Calculated properties

an N vacancy near the interface of Al2O3 on GaN(0001) (3.5 Å into the GaN from interface 2, the N face, (000-1), of GaN against Al2O3, at a site bonded to 4 Ga) was studied in HSE (remark: one site in one model), where its net spin moment (charge state 0) equals 1 μB, its shortest distance across the vacancy, Ga-Ga (charge state 0) equals 2.88 Å and its largest Hirshfeld spin of one atom, on Ga (charge state 0) equals 0.18 μB.

Within HSE, a dangling bond on a Si atom back-bonded to two Si atoms and one Ge atom near the interface of nitrided SiO₂ with Si₀.₇₅Ge₀.₂₅(110) pseudomorphically strained to Si (0.7 Å into the Si0.75Ge0.25 from interface 1) (remark: one site in one model) is found to have a net spin moment (charge state -1) of 0.00 μB, a length of the Si atom's shortest bond, to Si (charge state -1) of 2.343 Å and an intrinsic atomic orbital (IAO) charge of the Si atom (charge state -1) of -0.29 e.

Within HSE, substitutional defect Sb_Se in an unsupported 2H-MoSe₂ sheet one monolayer thick (remark: such sites, shapes and spins missed their lab check) is found to have a net spin moment (charge +1) of 2 μB, a distance from the Sb atom to its nearest neighbour, Mo (charge +1) of 2.80 Å, a Bader charge of the Sb atom (charge +1) of 0.23 e, a net spin moment (charge 0) of 1 μB, a distance from the Sb atom to its nearest neighbour, Mo (charge 0) of 2.75 Å and a Bader charge of the Sb atom (charge 0) of 0.12 e.

an O vacancy near the interface of SiO2 on the polar faces of 4H-SiC (2.5 Å into the amorphous SiO2 from interface 2, the C face, (000-1), of 4H-SiC against SiO2, at a site bonded to 2 Si) was studied in HSE (remark: one site in one model), where its net spin moment (charge state +1) equals 1 μB, its shortest distance across the vacancy, Si-Si (charge state +1) equals 3.45 Å and its largest Hirshfeld spin of one atom, on Si (charge state +1) equals 0.43 μB.

Within HSE, a silicon dangling bond with back bonds to two silicon atoms and one oxygen atom near the interface of HfO₂/nitrided SiO₂ on (001) silicon (0.4 Å into the Si from interface 4, the lower (001) face of Si against SiO2) (remark: one site in one model) is found to have a net spin moment (charge state 0) of 1 μB, a length of the Si atom's shortest bond, to O (charge state 0) of 1.657 Å, an intrinsic atomic orbital (IAO) charge of the Si atom (charge state 0) of 0.53 e and a largest Hirshfeld spin of one atom, on Si (charge state 0) of 0.59 μB.

an O vacancy near the SiO₂/Si(001) interface (model 3) (5.6 Å into the amorphous SiO2 from interface 1, at a site bonded to 2 Si) was studied in HSE (remark: one site in one model), where its net spin moment (charge state +1) equals 1 μB, its shortest distance across the vacancy, Si-Si (charge state +1) equals 4.80 Å and its largest Hirshfeld spin of one atom, on Si (charge state +1) equals 0.69 μB.

Within HSE, oxygen vacancy with incorporated hydrogen near the interface of amorphous SiO₂ on amorphous InGaZnO₄, model 2 (0.5 Å into the amorphous InGaZnO4 from interface 2) (remark: one site in one model; the passivant doesn't stay bonded at the defect) is found to have a net spin moment (charge state +3) of 0.00 μB, a length of the H atom's shortest bond, to O (charge state +3) of 0.976 Å and an intrinsic atomic orbital (IAO) charge of the H atom (charge state +3) of 0.38 e.

Within HSE, interstitial H near the interface of Si₃N₄ on the polar faces of GaN (5.4 Å into the GaN from interface 2, the N face, (000-1), of GaN against Si3N4, bonded to 1 Ga + 1 N at charge +1, bonded to 3 Ga at charge -1) (remark: one site in one model; the H stays a proton, with its electrons on the stack's own atoms) is found to have a net spin moment (charge state 0) of 1 μB, a length of the H atom's shortest bond, to N (charge state 0) of 1.044 Å, an intrinsic atomic orbital (IAO) charge of the H atom (charge state 0) of 0.20 e and a largest Hirshfeld spin of one atom, on Ga (charge state 0) of 0.28 μB.

Bi on Cl's site in free-standing monolayer BiOCl was studied in HSE (remark: the spin is unsure; such sites, shapes and spins missed their lab check), where its net spin moment (charge +1) equals 3 μB.

Within HSE, O-vacancy defect near the interface of an amorphous Al₂O₃ film on amorphous InGaZn₄O₇ (2.1 Å into the amorphous Al2O3 from interface 2, at a site bonded to 3 Al) (remark: one site in one model) is found to have a net spin moment (charge state +1) of 1 μB, a shortest distance across the vacancy, Al-Al (charge state +1) of 2.92 Å and a largest Hirshfeld spin of one atom, on Al (charge state +1) of 0.34 μB.

one Bi atom on free-standing single-layer 1T-PtSe₂ with one Pt atom removed (at the transition state for passing through) was studied in r2SCAN+rVV10, where its net spin moment equals 1 μB.

Within HSE, Cl on S's site in free-standing monolayer GeS (puckered) (remark: the same atoms are lower as another defect; such sites, shapes and spins missed their lab check) is found to have a net spin moment (charge +1) of 0.0 μB, a distance from the Cl atom to its nearest neighbour, Ge (charge +1) of 2.60 Å, a Bader charge of the Cl atom (charge +1) of -0.62 e, a net spin moment (charge 0) of 1 μB, a distance from the Cl atom to its nearest neighbour, Ge (charge 0) of 2.28 Å and a Bader charge of the Cl atom (charge 0) of -0.64 e.

Within HSE, substitutional Sb on the N site (Sb_N) in freestanding monolayer h-BN (remark: such sites, shapes and spins missed their lab check) is found to have a net spin moment (charge -1) of 1 μB, a distance from the Sb atom to its nearest neighbour, B (charge -1) of 2.25 Å and a Bader charge of the Sb atom (charge -1) of 0.00 e.

free-standing 2H-phase MoTe₂ monolayer with one Te atom replaced by OH was studied in HSE (remark: the same atoms are lower as another defect; such sites, shapes and spins missed their lab check), where its net spin moment (charge +1) equals 0.0 μB.

Within HSE, adjacent Se vacancies on opposite sides of the layer in free-standing monolayer 1T-PtSe₂ (remark: such sites, shapes and spins missed their lab check) is found to have a net spin moment (charge +2) of 0.0 μB, a net spin moment (charge +1) of 1 μB and a net spin moment (charge -1) of 1 μB.

Within HSE, the O_Se substitution with a neighbouring V_Se on the far side of free-standing 1L 2H-WSe₂ (remark: such sites, shapes and spins missed their lab check) is found to have a net spin moment (charge -1) of 1 μB, a distance from the O atom to its nearest neighbour, W (charge -1) of 2.04 Å and a Bader charge of the O atom (charge -1) of -1.16 e.